Simulation summary

With r²SCAN, we obtain for Au$_5$AgPd$_6$ [Cmmm] a ρ × λ (worst axis) of 11.8 ×10⁻¹⁶ Ω m².
With r²SCAN, we obtain for AlTa$_4$C$_3$ [P6$_3$/mmc] a ρ × λ (worst axis) of 48.8 ×10⁻¹⁶ Ω m².
With r²SCAN, we obtain for Sn$_6$Co$_4$La [I$\bar{4}$2m] a ρ × λ (worst axis) of 40.2 ×10⁻¹⁶ Ω m² and a transport spin polarization of 57 %.
Calculations on AlIrTh [P$\bar{6}$2m] with r²SCAN yield a ρ × λ (worst axis) of 28.8 ×10⁻¹⁶ Ω m².
With r²SCAN, we obtain for Zn$_{11}$PtCa [C2/m] a ρ × λ (worst axis) of 16.5 ×10⁻¹⁶ Ω m².
With r²SCAN, we obtain for SnNi$_{14}$Nb [P4/mmm] a ρ × λ (worst axis) of 18.0 ×10⁻¹⁶ Ω m² and a transport spin polarization of 28 %.
Calculations on Pt$_2$La$_3$Si$_3$ [Cmcm] with r²SCAN yield a ρ × λ (worst axis) of 76.3 ×10⁻¹⁶ Ω m².
With r²SCAN, we obtain for CaLa2Rh9 [R-3m] a ρ × λ (worst axis) of 16.6 ×10⁻¹⁶ Ω m².
Calculations on Al$_3$Tb$_2$Si$_2$ [C2/m] with r²SCAN yield a ρ × λ (worst axis) of 22.8 ×10⁻¹⁶ Ω m².
Calculations on Zr2Co2Ir [Immm] with r²SCAN yield a ρ × λ (worst axis) of 19.3 ×10⁻¹⁶ Ω m².
With r²SCAN, we obtain for SrAg5Ga2 [Immm] a ρ × λ (worst axis) of 18.6 ×10⁻¹⁶ Ω m².
With r²SCAN, we obtain for Pr$_4$C$_2$Cl$_5$ [Immm] a ρ × λ (worst axis) of 571 ×10⁻¹⁶ Ω m².